{"compound": "the reaction Rh(hfac)(CO)2* → Rh(CO)2* + hfac* on Rh(211)", "system": "hfac: hexafluoroacetylacetonate", "method": "optB88-vdW//rev-vdW-DF2", "remark": "this method puts whole depositions too far uphill", "energy of reaction with all species adsorbed separately [eV]": -0.34}
{"compound": "the gas-phase dissociative ionization e⁻ + Ti(OMe)2 → Ti(OMe) + OCH3⁺ (rearranged) + 2 e⁻", "method": "r2SCAN-D4//ωB97X-D3(BJ)", "remark": "not checked against measurements; a ground state's spin is unsure", "thermodynamic threshold energy at 0 K [eV]": 12.28}